{"formula": "ScCuIn", "sg": "P63/mmc", "xc": "r2SCAN+SOC", "N(E) within ~0.2 eV of E_F [states/eV per atom]": 0.694}
{"formula": "Ag3 F2 Se1", "sg": "Immm, no. 71", "xc": "r2SCAN+SOC", "N(E) within ~0.2 eV of E_F [states/eV per atom]": 0.254}
{"formula": "Ge2 Sc1 Y2 (100)", "sg": "P4/mbm, no. 127", "case": "7.3 Å slab", "xc": "HSE06", "N(E) within ~0.2 eV of E_F [states/eV per atom]": 1.027}
{"formula": "BaPtAl2", "sg": "Cmcm", "case": "(001) surface, 3.7 Å film", "xc": "PBEsol", "N(E) within ~0.2 eV of E_F [states/eV per atom]": 0.866}
{"formula": "Fr2WBr6", "sg": "Fm-3m", "case": "(111) surface, 12.3 Å film", "xc": "r2SCAN", "N(E) within ~0.2 eV of E_F [states/eV per atom]": 1.513}
{"formula": "In6 La1 Y2 (10-10)", "sg": "P6/mmm, no. 191", "case": "22.1 Å slab", "xc": "HSE06", "remark": "doubtful", "N(E) within ~0.2 eV of E_F [states/eV per atom]": 0.382}
{"formula": "CmAs (001)", "sg": "Fm-3m, no. 225", "case": "8.7 Å slab", "xc": "optB86b-vdW+SOC", "N(E) within ~0.2 eV of E_F [states/eV per atom]": 0.158, "maximum local spin moment [μ_B]": 6.465, "highest atom-resolved orbital moment m_L in absolute value [μ_B]": 0.111}
{"formula": "ordered Hf0.5Ti0.5Si0.5Ge0.5 (010)", "sg": "P21/m, no. 11", "case": "7.4 Å slab", "xc": "r2SCAN", "N(E) within ~0.2 eV of E_F [states/eV per atom]": 0.583}